Calculated properties

Crystal & Space group & Functional & F$_{vib}$(50 K) [meV per atom] & F$_{vib}$(100 K) [meV per atom] & F$_{vib}$(200 K) [meV per atom] & F$_{vib}$(298 K) [meV per atom] & F$_{vib}$(600 K) [meV per atom] & F$_{vib}$(1000 K) [meV per atom] \\
\hline
BaCaCrF$_{7}$ & P2/c & r2SCAN+U & 49 & 47 & 34 & 12 & -94 & -292 \\
ZnMn$_{3}$O$_{7}$ & R$\bar{3}$ & r2SCAN+U & 79 & 78 & 73 & 61 & -9 & -155 \\
LaCuIn & P-62m & r2SCAN & 18 & 11 & -17 & -57 & -225 & -507 \\
BaCaCoN2 & C2/m & r2SCAN & 48 & 46 & 31 & 8 & -102 & -307 \\